[ωB97X-D3(BJ)] gaseous TaH2Cl3⁺, doublet, rearranged, cation of: trichlorodihydridotantalum: shortest Ta–H distance = 2.194 Å, shortest Ta–Cl distance = 2.202 Å